compound	space group	method	remark	calculated energy band gap [eV]
ZnRe2O8 (zinc perrhenate)	P-3m1	HSE	-	5.58
Ba-Ca-Mg compound Ba2Ca3Mg2	Cmmm	r2SCAN+rVV10	-	0.00
TlBS2	R-3m	G0W0 with spin-orbit coupling	-	2.68
cesium uranium molybdenum oxide (Cs4U3Mo3O20)	P1	HSE	-	4.23
ordered SnTe0.0625S1.9375	R3m	DD-r2SCANH with spin-orbit coupling	-	1.90
Bi2AlS4Br	Pm	HSE	-	2.62
Bi3In4S10	P-1	HSE	-	1.56
ordered Hf0.875Zr0.125O2	P1	DD-RSH-CAM with spin-orbit coupling	-	6.93
barium strontium uranium oxide (Ba2SrUO6)	R-3	DD-RSH-CAM with spin-orbit coupling	-	5.74
barium lutetium oxide (Ba2Lu2O5)	Pbam	r²SCAN	-	3.23
lithium holmium phosphide (Li3HoP2)	P-3m1	DD-r2SCANH	4f levels left out	0.93
lanthanum tin oxide (La3SnO)	Pm-3m	r2SCAN+rVV10	-	0.00